Computed values

Nb2Mo (space group Cmcm) by PBEsol+DMFT → calculated band gap 0.00 eV